## Sc6Mg5Ga [Cmmm]
r²SCAN results
plasma energy: 3.03 eV
root mean square (RMS) electron velocity on the Fermi surface: 2.92 ×10⁵ m/s
figure of merit ρ0λ: 17.3 ×10⁻¹⁶ Ω m²
lowest Drude plasma frequency: 2.71 eV
plasma frequency along the direction where it is highest: 3.34 eV
resistivity scaling figure of merit ρλ for the best axis: 14.3 ×10⁻¹⁶ Ω m²

## hexagonal Al6 Ni1 Zn2 [No. 189]
r²SCAN results
ΔEf: -0.13 eV/atom

## tetragonal As2 Cl1 La3 O7 [No. 136]
r²SCAN results
mean atomic volume: 18.3 Å³/atom

## tetragonal Ge1 Pt2 Zr2 [No. 127]
r²SCAN results
imaginary part of the interband dielectric function at 3 eV: 19
imaginary part of the interband dielectric function at 5 eV: 9.8

## monoclinic Cr1 Cs1 P2 S2 Se5 [No. 5]
r2SCAN+rVV10 results
maximum local spin magnetic moment μ_spin within a sphere: 2.78 μ_B

## monoclinic Cl4 Li1 Sr1 Tl1 [No. 11]
r2SCAN+rVV10 results
dNN(Li–Cl): 2.28 Å
dNN(Sr–Cl): 2.90 Å
dNN(Tl–Cl): 3.12 Å

## monoclinic SrC2 (strontium carbide) [No. 12]
r²SCAN results
me* (DOS): 1.0 m_e
conduction-band effective DOS at 300 K: 2.5e+19 per cm³
energy distance from the lowest conduction band to the next: 2.27 eV
hole effective mass mp*: 6.4 m_e
valence band DOS mass: 12 m_e
valence-band effective DOS at 300 K: 1e+21 per cm³

## tetragonal Ga2 Ni1 V1 [No. 123]
r²SCAN results
average Bader volume of V: 12.0 Å3
average Bader volume of Ni: 11.9 Å3
average Bader volume of Ga: 14.1 Å3